Simulation summary

N12 predicts that the Ca-Ga-Al compound CaGa3Al4 (space group P4/mmm) has a density of electronic states g(E) within roughly 0.2 eV on either side of the Fermi level of 0.305 states/eV per atom.
HSE06 predicts that Sc2PdAl6 (space group P-3m1) (on the lattice of Y2PdAl6) has a density of electronic states g(E) within roughly 0.2 eV on either side of the Fermi level of 0.409 states/eV per atom.
TPSS gives silver boride (AgB) (space group I4/mmm) a density of electronic states g(E) within roughly 0.2 eV on either side of the Fermi level of 0.274 states/eV per atom and a ⟨vF⟩ of 8.522 10⁵ m/s.
HSE12+SOC predicts that calcium iridium gallium nitride (Ca2IrGaN) (space group P4/mmm) has a density of electronic states g(E) within roughly 0.2 eV on either side of the Fermi level of 0.388 states/eV per atom.
HSE06 predicts that zirconium platinum palladium silicide (Zr2PtPdSi2) (space group P-6m2) has a density of electronic states g(E) within roughly 0.2 eV on either side of the Fermi level of 0.581 states/eV per atom.
OFR2 gives the Ru-Ag-Zn-Sn compound RuAgZnSn (space group F-43m) a density of electronic states g(E) within roughly 0.2 eV on either side of the Fermi level of 0.562 states/eV per atom and a ⟨vF⟩ of 5.870 10⁵ m/s.
vdW-DF3-opt2 gives niobium gold zinc carbide (Nb4AuZnC2) (space group P-6m2) (on the lattice of Nb4AuAlC2) a density of electronic states g(E) within roughly 0.2 eV on either side of the Fermi level of 0.517 states/eV per atom.
HSE06 predicts that zirconium molybdenum titanium silicide (Zr2MoTiSi4) (space group Pm) has a density of electronic states g(E) within roughly 0.2 eV on either side of the Fermi level of 0.359 states/eV per atom.
PBEsol predicts that the Y-Au-In compound Y3Au2In (space group P4/mmm) (+2% biaxial strain in the (100) plane) has a density of electronic states g(E) within roughly 0.2 eV on either side of the Fermi level of 0.689 states/eV per atom, a strain energy of 5.588 meV/atom and a ⟨σ∥⟩ (tension positive) of 2.061 GPa.
PBEsol predicts that ZnAg3 (space group Pmmm) has a density of electronic states g(E) within roughly 0.2 eV on either side of the Fermi level of 0.273 states/eV per atom, a ⟨vF⟩ of 10.88 10⁵ m/s, a G_VRH of 25.33 GPa, a Young's modulus E in the Hill approximation of 70.85 GPa, a directionally averaged bare plasma frequency of 8.860 eV and a direction-averaged ρλ of 8.450 10⁻¹⁶ Ω m².
LDA (VWN) gives cadmium lutetium nitride (CdLu3N) (space group Pm-3m) a density of electronic states g(E) within roughly 0.2 eV on either side of the Fermi level of 0.816 states/eV per atom.
AM05 predicts that the Ru-Au-Ga compound Ru2AuGa4 (space group I4/mmm) has a density of electronic states g(E) within roughly 0.2 eV on either side of the Fermi level of 0.513 states/eV per atom.
r2SCAN gives HfMo2C2N (space group P3m1) a density of electronic states g(E) within roughly 0.2 eV on either side of the Fermi level of 0.306 states/eV per atom, a directionally averaged bare plasma frequency of 3.457 eV, an ab-plane unscreened plasma frequency of 4.205 eV, a Drude ħω_p (c-axis component) of 0.700 eV, a direction-averaged ρλ of 17.75 10⁻¹⁶ Ω m² and a (ρλ)_ab of 12.02 10⁻¹⁶ Ω m².
r2SCAN predicts that yttrium cadmium aluminum germanide (Y3CdAl3Ge2) (space group P-62m) has a density of electronic states g(E) within roughly 0.2 eV on either side of the Fermi level of 0.337 states/eV per atom.
SG4 predicts that the Pt-Cu compound Pt2Cu3 (space group C2/m) has a density of electronic states g(E) within roughly 0.2 eV on either side of the Fermi level of 0.569 states/eV per atom.
r2SCAN predicts that the La-Ru-Cu-Zn compound La2RuCuZn4 (space group Amm2) has a density of electronic states g(E) within roughly 0.2 eV on either side of the Fermi level of 0.503 states/eV per atom.
MS2 predicts that the Al-Zn compound AlZn3 (space group R-3m) (+3% biaxial strain in the (0001) plane) has a density of electronic states g(E) within roughly 0.2 eV on either side of the Fermi level of 0.280 states/eV per atom.
mBEEF predicts that CaLuGaSi (space group Amm2) (on the lattice of CaLaGaSi) has a density of electronic states g(E) within roughly 0.2 eV on either side of the Fermi level of 0.593 states/eV per atom.
HSE06 predicts that the Hf-V-Ru compound Hf4VRu (space group P4/mmm) (remark: not the ground state) has a density of electronic states g(E) within roughly 0.2 eV on either side of the Fermi level of 0.588 states/eV per atom, a near-EF spin polarization of -12.59 % and a maximum local spin moment of 2.555 μB.
r2SCAN+rVV10 predicts that MgAg2Al2 (space group C2/m) (at 3 GPa) has a density of electronic states g(E) within roughly 0.2 eV on either side of the Fermi level of 0.234 states/eV per atom.
mBEEF predicts that TiSeTe (space group P3m1) has a density of electronic states g(E) within roughly 0.2 eV on either side of the Fermi level of 0.360 states/eV per atom and a ⟨vF⟩ of 3.324 10⁵ m/s.
HSE06 predicts that niobium hafnium carbide (NbHf3C4) (space group Pmmm) has a density of electronic states g(E) within roughly 0.2 eV on either side of the Fermi level of 0.173 states/eV per atom.
OFR2 gives the Pd-Au-Sn compound PdAuSn (space group I4mm) a density of electronic states g(E) within roughly 0.2 eV on either side of the Fermi level of 0.353 states/eV per atom.
LDA gives Pt3Ni2 (space group C2/m) a density of electronic states g(E) within roughly 0.2 eV on either side of the Fermi level of 1.802 states/eV per atom, a near-EF spin polarization of -26.15 % and a maximum local spin moment of 0.558 μB.